Simulation summary

Pb4GeS5 (I4), -2.4% biaxial strain in the (001) plane / PBEsol / onset of strong absorption (10 per μm): 1.140 eV / reflectance at 589 nm: 50.16 % / refractive index at 589 nm: 5.073 / extinction coefficient at 589 nm: 1.958 / refractive index at 193 nm: 1.106 / extinction coefficient at 193 nm: 1.858
TiSnPtSe6 (P3m1), -1% uniaxial strain along [1-100] / r2SCAN+D3(BJ) / onset of strong absorption (10 per μm): 1.342 eV / reflectance at 589 nm: 43.98 % / refractive index at 589 nm: 3.806 / extinction coefficient at 589 nm: 2.019 / refractive index at 193 nm: 2.332 / extinction coefficient at 193 nm: 2.032
NaZrPO5 (C2/c), +3.6% biaxial strain in the (001) plane, other dimensions held / DD-r2SCANH / onset of strong absorption (10 per μm): 7.807 eV / reflectance at 589 nm: 5.862 % / refractive index at 589 nm: 1.639 / extinction coefficient at 589 nm: 0.000 / refractive index at 193 nm: 1.854 / extinction coefficient at 193 nm: 0.000
KLa2NbO6 (R3) / PBEsol / onset of strong absorption (10 per μm): 4.053 eV / reflectance at 589 nm: 14.83 % / refractive index at 589 nm: 2.252 / extinction coefficient at 589 nm: 0.000 / refractive index at 193 nm: 2.061 / extinction coefficient at 193 nm: 1.043
Li2AgF3 (P-3m1) / r2SCANh / onset of strong absorption (10 per μm): 5.185 eV / reflectance at 589 nm: 6.078 % / refractive index at 589 nm: 1.654 / extinction coefficient at 589 nm: 0.000 / refractive index at 193 nm: 1.738 / extinction coefficient at 193 nm: 0.606
SbN9 (R-3) / HSE06+D3 / onset of strong absorption (10 per μm): 4.856 eV / reflectance at 589 nm: 11.67 % / refractive index at 589 nm: 2.038 / extinction coefficient at 589 nm: 0.000 / refractive index at 193 nm: 1.775 / extinction coefficient at 193 nm: 1.056
MgK2SiTeSe3 (Cm) / AK13 / onset of strong absorption (10 per μm): 4.010 eV / reflectance at 589 nm: 13.51 % / refractive index at 589 nm: 2.162 / extinction coefficient at 589 nm: 0.000 / refractive index at 193 nm: 2.250 / extinction coefficient at 193 nm: 1.522
As4GeS8 (F-43m), at 3 GPa / HSE06 / onset of strong absorption (10 per μm): 2.340 eV / reflectance at 589 nm: 35.09 % / refractive index at 589 nm: 3.905 / extinction coefficient at 589 nm: 0.068 / refractive index at 193 nm: 1.819 / extinction coefficient at 193 nm: 2.154
CsK2TlCl4 (P2/m) / SCAN / onset of strong absorption (10 per μm): 4.834 eV / reflectance at 589 nm: 7.494 % / refractive index at 589 nm: 1.754 / extinction coefficient at 589 nm: 0.000 / refractive index at 193 nm: 1.421 / extinction coefficient at 193 nm: 0.787
MgTe (magnesium telluride) (Fm-3m), -0.5% uniaxial strain along [001] / mBEEF / onset of strong absorption (10 per μm): 2.991 eV / reflectance at 589 nm: 25.92 % / refractive index at 589 nm: 3.075 / extinction coefficient at 589 nm: 0.000 / refractive index at 193 nm: 1.745 / extinction coefficient at 193 nm: 2.782
Se (selenium) (Cmcm) / r2SCAN+rVV10 / onset of strong absorption (10 per μm): 1.429 eV / reflectance at 589 nm: 41.64 % / refractive index at 589 nm: 4.157 / extinction coefficient at 589 nm: 1.377 / refractive index at 193 nm: 2.027 / extinction coefficient at 193 nm: 0.636 [experiment: Se (amorphous): refractive index 2.45 (at about 1-5 um)]
KSrAs (P4/nmm) / r²SCAN / onset of strong absorption (10 per μm): 2.295 eV / reflectance at 589 nm: 25.43 % / refractive index at 589 nm: 3.000 / extinction coefficient at 589 nm: 0.303 / refractive index at 193 nm: 0.744 / extinction coefficient at 193 nm: 1.104
BaHfSb2O8 (P-3m1) / SCAN / onset of strong absorption (10 per μm): 4.091 eV / reflectance at 589 nm: 9.807 % / refractive index at 589 nm: 1.912 / extinction coefficient at 589 nm: 0.000 / refractive index at 193 nm: 2.052 / extinction coefficient at 193 nm: 0.334
Sr2AgO2I (R-3m) / HSE06 / onset of strong absorption (10 per μm): 4.083 eV / reflectance at 589 nm: 11.60 % / refractive index at 589 nm: 2.033 / extinction coefficient at 589 nm: 0.000 / refractive index at 193 nm: 2.232 / extinction coefficient at 193 nm: 0.546
LuScCu2O2Se2 (P4mm), -3% uniaxial strain along [110] / PBEsol / onset of strong absorption (10 per μm): 2.078 eV / reflectance at 589 nm: 36.02 % / refractive index at 589 nm: 3.923 / extinction coefficient at 589 nm: 0.539 / refractive index at 193 nm: 2.138 / extinction coefficient at 193 nm: 2.252
ScVCr2O6 (R3) / PBEsol (remark: not the ground state) / onset of strong absorption (10 per μm): 0.875 eV / reflectance at 589 nm: 25.85 % / refractive index at 589 nm: 2.452 / extinction coefficient at 589 nm: 1.145 / refractive index at 193 nm: 2.209 / extinction coefficient at 193 nm: 1.412